With DFT (r2SCAN), we obtain for a two-dimensional crystal of gallium(II) selenide (GaSe) a lowest optical phonon at the zone centre (negative if imaginary) of 58.74 cm⁻¹. With DFT-PBEsol, we obtain for alpha-tungstic oxide [P4/nmm] ((110) plane strained biaxially by -4.5%) an energy relative to the unstrained cell of 111.1 meV/atom and a mean in-plane stress, positive in tension of -32.66 GPa.